{"compound": "amorphous HfO2 with 6.7 OH groups/nm²", "system": "surface Hf atom (bonded to 6 O, and to N of the adsorbate; 3.1 Å below the adsorbate-free surface's top heavy atom) beside the adsorbed product of the step O-H* + O-Hf(C5H5)(NMe2)2* → (O)2Hf(C5H5)(NMe2)* + HNMe2 (earlier: HfCp(NMe2)3 binds at O-H and loses NMe2 as HNMe2), surface concentration Γ = 0.84 nm⁻²", "method": "HSE06 ΔSCF on r2SCAN+rVV10 geometries", "remark": "its lab check passed, but had no case like this; one small patch, and a learned potential made the glass; its calibration, in a metal, may not carry over; the product may have lower forms; less sure for a transition metal in a compound", "E_B(Hf 4f7/2) (adsorbate-free surface E_vac = 0, calibrated to one experimental line) [eV]": 20.96}